Computed values

When marcasite-type FeSe2 (Pnnm, #58) is calculated with GW (G0W0@PBE), the theoretical Eg (direct) is 0.729 eV.
We ran PBEsol on hexagonal K3As (P63/mmc, #194) (on the lattice of K3P) and found that its theoretical Eg (direct) is 0.327 eV.